First-principles data

PtMnSe3S (Pm) | r²SCAN (remark: doubtful: it includes the strain energy of another functional's geometry) | enthalpy of mixing ΔH_mix from the P2/m end members MnPtSe4 and MnPtS4 4.731 meV per atom